Calculated properties

non-crystalline In–Ga–Zn oxide with [In]:[Ga]:[Zn] = 2:1:2, Ga atom (bonded to 4 O and 1 H; to 4 O without the defect; 1.76 Å from the defect) at interstitial H (charge -1; as H on metal; nearest metals Ga at 1.7 Å, Ga at 1.8 Å, In at 2.7 Å, Zn at 3.0 Å and Ga at 3.3 Å) by r2SCAN (remark: such values missed their lab check; a learned potential made the glass; usually not the lowest form at this charge; the sign means little, as η is near 1) => NQCC C_Q for Ga-71 -12.9 MHz, EFG asymmetry parameter η 0.99
non-crystalline In–Ga–Zn oxide with [In]:[Ga]:[Zn] = 2:2:1, Ga atom (bonded to 4 O; 2.61 Å from the defect) at interstitial H (charge +1; as a hydroxyl; nearest metals In at 2.3 Å, Ga at 2.6 Å, In at 2.6 Å, In at 2.7 Å and Ga at 2.9 Å) by LAK on r²SCAN geometries (remark: such values missed their lab check; a learned potential made the glass) => NQCC C_Q for Ga-71 11.9 MHz
amorphous gallium zinc oxide with an atomic Ga:Zn ratio of 1:2, Ga atom (bonded to 4 O; 3.98 Å from the defect) at an O vacancy holding one H (charge -1; as H on metal; the missing O was bonded to 2 Ga and 1 Zn; nearest metals Ga at 1.6 Å, Ga at 1.7 Å, Zn at 2.1 Å, Zn at 2.6 Å and Zn at 3.5 Å) by r2SCAN (remark: such values missed their lab check; a learned potential made the glass; metals trap two of the electrons, and in HSE06 such forms are almost never as stable as charge +1) => NQCC C_Q for Ga-71 -20.0 MHz, EFG asymmetry parameter η 0.84
amorphous Ga$_2$O$_3$ (a-Ga$_2$O$_3$), Ga atom (bonded to 4 O; 3.84 Å from the defect) at an O vacancy (charge 0; the missing O was bonded to 3 Ga; nearest metals Ga at 1.3 Å, Ga at 1.8 Å, Ga at 1.9 Å, Ga at 3.2 Å and Ga at 3.4 Å) by r2SCAN (remark: such values missed their lab check; a learned potential made the glass; includes a lasting rearrangement of the glass) => NQCC C_Q for Ga-71 -9.0 MHz, EFG asymmetry parameter η 0.75
amorphous InGaZnO$_4$ (a-InGaZnO$_4$), Ga atom (bonded to 4 O; 3.96 Å from the defect) at interstitial H (charge -1; as a hydroxyl; nearest metals Zn at 2.5 Å, Ga at 2.7 Å, Zn at 2.7 Å, In at 2.8 Å and Zn at 2.8 Å) by r2SCAN (remark: such values missed their lab check; a learned potential made the glass; metals trap two of the electrons, and in HSE06 such forms are almost never as stable as charge +1; includes a lasting rearrangement of the glass) => NQCC C_Q for Ga-71 16.9 MHz, EFG asymmetry parameter η 0.83
amorphous indium gallium oxide with an atomic In:Ga ratio of 3:1, Ga atom (bonded to 4 O; 3.19 Å from the defect) at an O vacancy (charge 0; the missing O was bonded to 1 In and 2 Ga; nearest metals Ga at 1.6 Å, Ga at 1.9 Å, In at 2.0 Å, Ga at 3.2 Å and In at 3.2 Å) by LAK on r²SCAN geometries (remark: such values missed their lab check; a learned potential made the glass) => NQCC C_Q for Ga-71 17.3 MHz
amorphous indium gallium oxide with an atomic In:Ga ratio of 1:2, Ga atom (bonded to 4 O at 1.81 to 1.90 Å) (the lower in coupling of 2 such), quenched structure 1, no defects by r2SCAN (remark: such values missed their lab check; a learned potential made the glass; the sign means little, as η is near 1) => NQCC C_Q for Ga-71 -15.9 MHz, EFG asymmetry parameter η 0.98
non-crystalline In–Ga–Zn oxide with [In]:[Ga]:[Zn] = 2:3:1, Ga atom (bonded to 5 O; 2.87 Å from the defect) at an O vacancy holding two H (charge +2; as one H on metal and a hydroxyl; the missing O was bonded to 1 In and 2 Ga; nearest metals Ga at 2.0 Å, In at 2.0 Å, Ga at 2.5 Å, Zn at 3.5 Å and Ga at 3.5 Å) by r2SCAN (remark: such values missed their lab check; a learned potential made the glass) => NQCC C_Q for Ga-71 -24.1 MHz, EFG asymmetry parameter η 0.47